First-principles data

La₂ZnO₄(100) surface (space group #138) by r²SCAN (remark: may be polar) => surface energy 2.1 J m-2